First-principles data

r²SCAN+rVV10 gives the band of the antisymmetric Si-C stretch of CH3 bonded to Si (mixed with the rock of CH3 bonded to Si; skeletal bend at Si bonded to two C, N and O; one mode per cell) at the reacting site after the step O-H* + SiMe3(NC4H8) → O-SiMe2(NC4H8)* + CH4 on α-cristobalite SiO2(101) with 4.9 single silanols per nm² (1.6 nm² cell) (remark: not checked against measurements; the product may have lower forms) an IR intensity per cell from the dynamic dipole normal to the surface of 1.8 km/mol.